{"formula": "amorphous SiO2 with 4.1 OH per nm²", "case": "reaction [C4H12NSi]* + Ru(cymene)(chd) → [C4H12NSi]Ru(cymene)* + chd (Ru(cymene)(chd) = (1,3-cyclohexadiene)(p-cymene)ruthenium) at a full inhibitor layer of bis(dimethylamino)dimethylsilane (bound by SiMe2(NMe2)2 + H* → SiC4H12N* + C2H7N; 2.1 per nm²), 1.45 nm² cell, gas at 10 Pa", "xc": "transition-state theory on optB88-vdW//r2SCAN+rVV10", "remark": "not checked against measurements; a spectator ligand has slipped on or left its metal; no saddle was found; one patch of a glass that a learned potential made; the products lie above the transition state; the slab has a lower form; with estimated vibrations", "lg(r_net / s⁻¹) per site, competing pathways excluded, T = 150 °C": -26.3, "lg(r_net / s⁻¹) per site, competing pathways excluded, T = 250 °C": -21.0, "lg(r_net / s⁻¹) per site, competing pathways excluded, T = 350 °C": -17.3}
{"formula": "amorphous HfO2 with 6.7 OH per nm²", "case": "reaction O-[C6H15Si]* + HfCl4 → O-HfCl3* + [C6H15Si]Cl at a full inhibitor layer of butyl(dimethylamino)dimethylsilane (bound by SiMe2(nBu)(NMe2) + H* → SiC6H15* + C2H7N; 2.5 per nm²), 1.19 nm² cell, gas at 10 Pa", "xc": "transition-state theory on ωB97M-V//r2SCAN+rVV10", "remark": "not checked against measurements; one patch of a glass that a learned potential made; with estimated vibrations", "lg(r_net / s⁻¹) per site, competing pathways excluded, T = 150 °C": -17.8, "lg(r_net / s⁻¹) per site, competing pathways excluded, T = 250 °C": -14.8, "lg(r_net / s⁻¹) per site, competing pathways excluded, T = 350 °C": -12.8}
{"formula": "pristine TiN(100)", "case": "reaction Ru(chd)(CO)3 → Ru(chd)(CO)2* + CO* (Ru(chd)(CO)3 = tricarbonyl(1,3-cyclohexadiene)ruthenium) at a full inhibitor layer of trimethoxy(propyl)silane (bound by Si(nPr)(OMe)3 → SiC5H13O2* + CH3O*; 1.7 per nm²), less one molecule per cell,, surface cell area 1.78 nm², p = 10 Pa", "xc": "transition-state theory on optB88-vdW//r2SCAN+rVV10", "remark": "not checked against measurements; the product can fall back, so it assumes a further step that takes 1 s; with estimated vibrations", "lg(r_net / s⁻¹) per site, competing pathways excluded, T = 150 °C": -5.7, "lg(r_net / s⁻¹) per site, competing pathways excluded, T = 250 °C": -7.5, "lg(r_net / s⁻¹) per site, competing pathways excluded, T = 350 °C": -8.8}
{"formula": "bare (110) face of tungsten", "case": "reaction HfCp(OMe)3 → C8H13HfO3* + H* (by C-H scission; HfCp(OMe)3 = (cyclopentadienyl)trimethoxohafnium) at a full inhibitor layer of butanethiol (bound by BuSH → C4H9S* + ½ H2; 6.1 per nm²), surface cell area 1.48 nm², p = 10 Pa", "xc": "transition-state theory on rev-vdW-DF2//r2SCAN+rVV10", "remark": "not checked against measurements; from a constrained structure, not a true saddle; the final products' energy is unknown; the inhibitors move aside, over an unknown barrier; with estimated vibrations", "lg(r_net / s⁻¹) per site, competing pathways excluded, T = 150 °C": -72.4, "lg(r_net / s⁻¹) per site, competing pathways excluded, T = 250 °C": -60.0, "lg(r_net / s⁻¹) per site, competing pathways excluded, T = 350 °C": -51.6}
{"formula": "bare (0001) face of ruthenium", "case": "reaction C4H11O3Si* + H2 → Si(nBu)(OH)3 + H* at a full inhibitor layer of butyltrihydroxysilane (bound by Si(nBu)(OH)3 → SiC4H11O3* + ½ H2; 5.1 per nm²), surface cell area 1.57 nm², p = 10 Pa", "xc": "transition-state theory on rev-vdW-DF2//r2SCAN+rVV10", "remark": "r2SCAN+rVV10 missed its lab check on layers' densities and losses; other bonds change too", "lg(r_net / s⁻¹) per site, competing pathways excluded, T = 150 °C": -5.7, "lg(r_net / s⁻¹) per site, competing pathways excluded, T = 250 °C": -3.0, "lg(r_net / s⁻¹) per site, competing pathways excluded, T = 350 °C": -2.1, "lg(r_net / s⁻¹) per site, competing pathways excluded, T = 450 °C": -1.4}
{"formula": "Si(110) at 1 ML H coverage (one H on every top-layer Si)", "case": "reaction Si-H* + HfCp(NMe2)3 → Si-Hf(NMe2)3* + CpH (HfCp(NMe2)3 = (cyclopentadienyl)tris(dimethylamido)hafnium), surface cell area 1.25 nm², p = 10 Pa", "xc": "transition-state theory on HSE06-D3(BJ)//r2SCAN+rVV10", "remark": "r2SCAN+rVV10 missed its lab check on sticking probabilities; with estimated vibrations", "lg(r_net / s⁻¹) per site, competing pathways excluded, T = 150 °C": -22.2, "lg(r_net / s⁻¹) per site, competing pathways excluded, T = 250 °C": -18.5, "lg(r_net / s⁻¹) per site, competing pathways excluded, T = 350 °C": -16.0, "lg(r_net / s⁻¹) per site, competing pathways excluded, T = 450 °C": -14.1}
{"formula": "OH-covered wurtzite CoO(0001) (5.7 bridging OH/nm²) as a model for the native oxide on Co", "case": "reaction O-[C3H9Si]* + Hf(NMe2)4 → O-Hf(NMe2)3* + [C3H9Si]NMe2 (Hf(NMe2)4 = tetrakis(dimethylamido)hafnium) at a full inhibitor layer of (dimethylamino)trimethylsilane (bound by SiMe3(NMe2) + H* → SiC3H9* + C2H7N; 2.8 per nm²), less one molecule per cell,, surface cell area 1.40 nm², p = 10 Pa", "xc": "transition-state theory on HSE06-D3(BJ)//r2SCAN+rVV10", "remark": "not checked against measurements; with estimated vibrations", "lg(r_net / s⁻¹) per site, competing pathways excluded, T = 150 °C": -11.5, "lg(r_net / s⁻¹) per site, competing pathways excluded, T = 250 °C": -10.7, "lg(r_net / s⁻¹) per site, competing pathways excluded, T = 350 °C": -10.1}
{"formula": "bare (111) face of copper", "case": "reaction [C6H6N]* + TiI4 → I* + [C6H6N]TiI3 at a full inhibitor layer of aniline (bound by aniline → C6H6N* + ½ H2; 5.4 per nm²), less one molecule per cell,, surface cell area 1.48 nm², p = 10 Pa", "xc": "transition-state theory on r2SCAN+rVV10", "remark": "not checked against measurements; a lower path may exist; from a constrained structure, not a true saddle; the final products' energy is unknown; with estimated vibrations", "lg(r_net / s⁻¹) per site, competing pathways excluded, T = 250 °C": -19.5, "lg(r_net / s⁻¹) per site, competing pathways excluded, T = 400 °C": -15.3, "lg(r_net / s⁻¹) per site, competing pathways excluded, T = 550 °C": -12.6}